First-principles data

[r2SCAN-D4/SMD//B3LYP-D4] aqueous-phase hydrolysis of the Si-Ge linkage by water in the SiHF₂-GeH₃ cluster representing SiGe, 3 additional explicit water molecules, pure water, associative mechanism (remark: this method missed its lab check; the change with temperature is unreliable; ωB97M-V's barriers for Ge and SiGe are far above those from measured etch rates): log10 k (Eyring, per bond, k in s⁻¹, 80 °C, pure water) = 3.3, log10 k (Eyring, per bond, k in s⁻¹, 160 °C, pure water) = 3.7
[LC-ωPBE-D3(BJ)/SMD//B3LYP-D4] splitting of Si(CH₃)₃–CH₃ (a cluster mimicking low-k organosilica) at the Si–C bond by F⁻ in water, with 3 extra water molecules treated explicitly, 1 mol L⁻¹ etchant, direct pathway involving no adduct (remark: this method missed its lab check; the change with temperature is unreliable; B3LYP-D4 and ωB97M-V disagree, so the saddle may be misplaced): log10 k (Eyring, per bond, k in s⁻¹, 80 °C, 1 M etchant) = -20.4
[LC-ωPBE-D3(BJ)/SMD//B3LYP-D4] aqueous cleavage of the Ga-O bond of Ga(OH)2(H2O)-OSn(OH)3 (a cluster model of an oxide of In, Ga, Zn or Sn, such as IGZO or ITO) by water, 3 extra explicit H2O, pure water, hydrolysis reaction (remark: this method missed its lab check; the change with temperature is unreliable; the metal has fewer neighbors than in many solids, so may react far more easily than its film; the metal may hold too few waters; ωB97M-V's barriers on metals are below measured ones; forms with a further bridge, which can be much lower, were left out): log10 k (Eyring, per bond, k in s⁻¹, 80 °C, pure water) = 8.7, log10 k (Eyring, per bond, k in s⁻¹, 160 °C, pure water) = 9.5
[ωB97M-V/C-PCM//B3LYP-D4] the aqueous cleavage of the Si-Si bond of Si(OH)3-SiH3 (a cluster model of silicon) by H2F3⁻, 3 further explicit waters, etchant at 1 mol/L, associative path (remark: this method missed its lab check; the change with temperature is unreliable): log10 k (Eyring, per bond, k in s⁻¹, 80 °C, 1 M etchant) = 3.2